Simulation summary

CH6BF4N3 (R3m), at 1 GPa by PET-OMat-S+D3(BJ) (machine-learned potential) (remark: without LO-TO splitting) -> highest zone-center phonon frequency 3548 cm⁻¹
LiSeAsO (Cm) by optPBE-vdW (remark: without LO-TO splitting) -> highest zone-center phonon frequency 745 cm⁻¹
CrNi8 (I4/mmm) by MEAM (force field) (remark: without LO-TO splitting) -> highest zone-center phonon frequency 287 cm⁻¹
Ca4Ti3O10 (I4/mmm) by MACE-MPA-0 (machine-learned potential) (remark: without LO-TO splitting) -> highest zone-center phonon frequency 786 cm⁻¹